Formula & Space group & System & Method & Calculated VBM–CBM gap [eV] \\
\hline
LiLa2AgO2Se2 & P-4m2 & - & B1WC & 2.92 \\
CsRbSr$_2$Cl$_6$ & Cmmm, #65 & - & hybrid DFT (HSE06) & 6.37 \\
α-Sr3P2O8 & R-3m & - & DFT-PBEsol & 5.59 \\
Zr$_4$TiIn$_3$(100) slab & I4/mmm, #139 & 6.5 Å film & hybrid DFT (HSE06) & 0.00 \\
BaSrTl$_2$I$_6$ & R3, #146 & - & hybrid DFT (HSE06) & 4.29 \\
TaRh$_2$Ga(110) slab & P4/mmm, #123 & 6.1 Å film & hybrid DFT (HSE06) & 0.00 \\
Ru$_3$Co(0001) slab & P6$_3$/mmc, #194 & 8.3 Å film & mBEEF & 0.00 \\
Hf$_3$Zr$_3$GaBi$_2$(10$\bar{1}$0) slab & P$\bar{6}$2m, #189 & 13.2 Å film & hybrid DFT (HSE06) & 0.00 \\
Hf4MoGe3 & I4/mcm & (101) surface, 9.3 Å film & HSEsol & 0.00 \\
TaCrAlC & - & (10-10) film, about 8 Å thick (on the ordered crystal's own axes), with Ti for the outermost Al & HISS & 0.00 \\
LaRhPdSi$_2$(100) slab & I$\bar{4}$m2, #119 & 6.2 Å film & hybrid DFT (HSE06) & 0.00 \\
SrIr2As2 & I4/mmm & (100) surface, 8.1 Å film & hybrid DFT (HSE06) & 0.00 \\
ScIrPtZn & F$\bar{4}$3m, #216 & - & DFT-PBEsol & 0.00 \\
ScIn2GaN4 & Cm & (010) surface, 6.4 Å film & hybrid DFT (HSE06) & 0.89 \\
Zn3Ga5 & R-3m & - & HISS & 0.00 \\
CaPdAuGa$_2$ & - & thin film exposing the (100) face, about 8 Å thick (on the ordered crystal's own axes), with Cd for the outermost Au & DFT-PBEsol & 0.00 \\
Sr$_2$CaAl$_7$ & P$\bar{4}$m2, #115 & - & OFR2 & 0.00 \\
Mg$_3$Y$_3$Au$_2$Cu & P$\bar{6}$2m, #189 & - & hybrid DFT (HSE06) & 0.00 \\
NiZrGeAs & P4/nmm & (100) surface, 3.7 Å film & DFT (r2SCAN) & 0.00 \\
Rb$_4$BeP$_2$ & - & thin film exposing the (11$\bar{2}$0) face, about 9 Å thick (on the ordered crystal's own axes) & hybrid DFT (HSE06) & 0.78 \\
Zr$_3$Te & - & thin film exposing the (110) face, about 10 Å thick, with S for the outermost Te & DFT (r2SCAN) & 0.00 \\
AcCN$_2$F(010) slab & P2$_1$/m, #11 & 6.2 Å film & HISS & 4.83 \\
VPtSe3Te & Pm & - & TM & 0.00 \\
SrMg$_2$Ag$_4$(100) slab & I4/mmm, #139 & 7.2 Å film & hybrid DFT (HSE06) & 0.00 \\